DFT results

Cr1 Ho2 O6 [#11] by r2SCAN, quasi-harmonic to first order -> average linear CTE at 300 K (r2SCAN) 6.9 ×10⁻⁶ K⁻¹, r²SCAN mean coefficient of linear thermal expansion (CLTE) between 300 and 1000 K 8.0 ×10⁻⁶ K⁻¹, r2SCAN Grüneisen parameter γ at 300 K 0.60, thermal pressure coefficient αK_T at 300 K calculated with r²SCAN 1.41 MPa/K
WC-type ZrTe by r2SCAN+D4, quasi-harmonic to first order -> average linear CTE at 300 K (r2SCAN) 8.6 ×10⁻⁶ K⁻¹, r²SCAN mean coefficient of linear thermal expansion (CLTE) between 300 and 1000 K 9.0 ×10⁻⁶ K⁻¹, r2SCAN Grüneisen parameter γ at 300 K 1.53